Calculations on the reaction Al(CH3)(Cp)* → Al(CH3)* + (Cp)* on Al-terminated Al3Ta(110) with rev-vdW-DF2 (remark: this method puts whole depositions too far uphill) yield an energy of reaction with all species adsorbed separately of 0.13 eV.

Calculations on RhCl(CO)(a) → Rh(CO)(a) + Cl(a) on the Rh(111) facet with rev-vdW-DF2 (remark: this method puts whole depositions too far uphill) yield an energy of reaction with all species adsorbed separately of 0.31 eV.

With rev-vdW-DF2, we obtain for the decomposition of CO* into C* and O* over Ru(0001) with a pre-existing adlayer of 5.9 CO/nm² (1.02 nm² cell) (remark: not checked against measurements) an energy of reaction with all species adsorbed separately of -0.09 eV.

With optB88-vdW//r2SCAN+rVV10, we obtain for the reaction N-H* + Mo(PhEt)2 → N-Mo(PhEt)(PhEt·H)* (Mo(PhEt)2 = bis(ethylbenzene)molybdenum) on non-crystalline Si3N4 with 4.3 surface NH2 and 4.3 surface NH per square nanometer (1.16 nm² cell) (remark: not checked against measurements; a structure isn't fully relaxed; its edge-sharing tetrahedra may be unusually reactive; one patch of a glass that a learned potential made; the slab has a lower form) a reaction energy to the adsorbed products relative to the separated reactants (annealed surface) of -0.07 eV.

With optB88-vdW//rev-vdW-DF2, we obtain for the surface dissociation step Ti(NH3)Br* + * → Ti(NH2)Br* + H* on N/Ti-terminated TiN(100) (remark: this method puts whole depositions too far uphill) an energy of reaction with all species adsorbed separately of -0.90 eV.

With r2SCAN+rVV10//rev-vdW-DF2, we obtain for the reaction Ir(C2H5)(CO)3* → Ir(C2H4)(CO)3* + H* on Ir(111) (remark: this method puts whole depositions too far uphill; a ligand is bound by another atom than usual) an energy of reaction with all species adsorbed separately of -0.41 eV.

Calculations on the reaction SiClF2* → SiClF* + F* on Si-terminated CoSi2(111) with rev-vdW-DF2 (remark: not checked against measurements) yield an energy of reaction with all species adsorbed separately of 0.44 eV.

Calculations on the reaction C3H9Si* + H2 → C3H10Si + H* at a full inhibitor layer of (dimethylamino)trimethylsilane (bound by SiMe3(NMe2) → SiC3H9* + C2H6N*; 1.3 per nm²) on bare C54-TiSi2(001) (1.57 nm² cell) with r2SCAN+rVV10 (remark: this method missed its lab check on layers' densities and losses; the slab has a lower form) yield a ΔEr for non-interacting reactants going to non-interacting products of 0.49 eV.

Calculations on the reaction Mo(CO)6 → Mo(CO)5* + CO at a full inhibitor layer of (dimethylamino)trimethylsilane (bound by SiMe3(NMe2) + H* → SiC3H9* + C2H7N; 2.7 per nm²) on amorphous Al2O3 with 7.2 OH per 100 Å² of surface (1.11 nm² cell) with rev-vdW-DF2//r2SCAN+rVV10 (remark: not checked against measurements; one patch of a glass that a learned potential made; the slab has a lower form) yield an adsorbed-product state energy with respect to the isolated reactants of 1.76 eV.

Calculations on the surface dissociation step CHCC* + * → CCC* + H* on Al/Co-terminated CoAl(110) with r2SCAN+rVV10//rev-vdW-DF2 (remark: not checked against measurements; the energy of spin polarization is rev-vdW-DF2's; the program warned about an electronic state; the slab's lower magnetic state isn't used) yield an energy of reaction with all species adsorbed separately of -0.19 eV.

With r2SCAN+rVV10, we obtain for the etch step F2(g) → F (on the site's neighbour H) + F (on the site's own Si), with the surface's Si-H parted, which frees HF (the first reaction of F2 near the Si-C back bond of (*C)3SiH) on (0001) face of 4H-SiC with one hydrogen atom bonded to every surface silicon atom (0.98 nm² cell) (remark: not checked against measurements; on the hexagonally stacked one of this polytype's two terraces) an energy of the product state with respect to the non-interacting reactants of -7.27 eV.

With RPBE//rev-vdW-DF2, we obtain for the NbCl5* + H* -> NbCl4* + HCl* step on the Si-terminated NbSi2(10-12) slab (remark: this method puts whole depositions too far uphill) an energy of reaction with all species adsorbed separately of 0.69 eV.

With optB88-vdW//r2SCAN+rVV10, we obtain for the reaction [C5H9O2]* + Hf(NMe2)4 → NMe2* + [C5H9O2]Hf(NMe2)3* (Hf(NMe2)4 = tetrakis(dimethylamido)hafnium) at a full inhibitor layer of pivalic acid (bound by tBuCOOH → C5H9O2* + ½ H2; 3.4 per nm²), less one molecule per cell, on clean (111) surface of copper (1.48 nm² cell) (remark: not checked against measurements; a product has no bond to the surface, and might desorb) an adsorbed-product state energy with respect to the isolated reactants of -1.61 eV.

Calculations on CCCCC(ads) → CCC(ads) + C2(ads) on TaSi2(10-12) with Si termination with rev-vdW-DF2 (remark: not checked against measurements; the surface itself rearranges) yield an energy of reaction with all species adsorbed separately of -0.26 eV.

Calculations on the reaction B2H6 → B2H5* + H* on bare Ge(100), with buckled dimers (p(2×2)) (1.28 nm² cell) with optB88-vdW//r2SCAN+rVV10 (remark: not checked against measurements; other bonds change too) yield an adsorbed-product state energy with respect to the isolated reactants of -0.93 eV.

Calculations on loss of one H from AlH2(N(CH3)2)* to form AlH(N(CH3)2)* and H* on tungsten (110) with optB88-vdW//rev-vdW-DF2 (remark: this method puts whole depositions too far uphill) yield an energy of reaction with all species adsorbed separately of -0.18 eV.

With RPBE//rev-vdW-DF2, we obtain for the surface dissociation step PF2* + * → PF* + F* on Al/Ni-terminated NiAl(110) (remark: not checked against measurements) an energy of reaction with all species adsorbed separately of -0.70 eV.

With optB88-vdW//rev-vdW-DF2, we obtain for the reaction NH3* + I* → NH2* + HI* on Al-terminated Al3Ti(110) (remark: not checked against measurements) an energy of reaction with all species adsorbed separately of 1.01 eV.

Calculations on the reaction SiH2Cl* → SiHCl* + H* (decomposition of an adsorbed fragment; the group's H moves to a surface Si atom that is three or more bonds from its site, and its Si atom bonds to a surface Si atom that is two bonds from its site) at the two atoms of one dimer (Si-SiH2Cl and Si-Cl) on Si(001) 2×1 surface without co-adsorbates (2.36 nm² cell) with r2SCAN+rVV10 (remark: not checked against measurements; a bare dimer is flat rather than buckled in some state) yield a reaction energy (negative = exothermic) of -0.67 eV and a ΔE_rxn, product at the best site found of -0.89 eV.

Calculations on the reaction [CH3O3S]* + Ru(EtCp)2 → EtCp* + [CH3O3S]Ru(EtCp) (Ru(EtCp)2 = bis(ethylcyclopentadienyl)ruthenium) at a full inhibitor layer of methanesulfonic acid (bound by MeSO3H + OH* → CH3SO3* + H2O; 0.7 per nm²) on methylated a-SiO2 (SiOCH model) with 2.8 Si-CH3 and 1.4 OH per nm² (1.45 nm² cell) with rev-vdW-DF2//r2SCAN+rVV10 (remark: not checked against measurements; one patch of a glass that a learned potential made; the slab may have a lower form) yield an adsorbed-product state energy with respect to the isolated reactants of 1.97 eV and a ΔEr for non-interacting reactants going to non-interacting products of 2.43 eV.

With r2SCAN+rVV10//rev-vdW-DF2, we obtain for the reaction Ni(Me-amd)* → Ni* + Me-amd* on Ni/Si-terminated NiSi(111) (Me-amd: N,N'-dimethylacetamidinate) (remark: this method puts whole depositions too far uphill) an energy of reaction with all species adsorbed separately of -0.13 eV.

Calculations on the reaction N(CH3)2* → CH3NCH2* + H* on Al/Ir-terminated IrAl(110) with RPBE//rev-vdW-DF2 (remark: not checked against measurements) yield an energy of reaction with all species adsorbed separately of -0.44 eV.

Calculations on the surface reaction cyclo[CCCCHCHCH](a) → CCHCHCHCC(a) on the Mo(321) facet with rev-vdW-DF2 (remark: not checked against measurements) yield an energy of reaction with all species adsorbed separately of -0.93 eV.

With optB88-vdW//rev-vdW-DF2, we obtain for the reaction cyclo[CH2CH2CH2CH2CH]* → cyclo[CH2CH2CH2CHCH]* + H* on Si-terminated hexagonal MoSi2(10-11) (remark: not checked against measurements) an energy of reaction with all species adsorbed separately of -0.19 eV.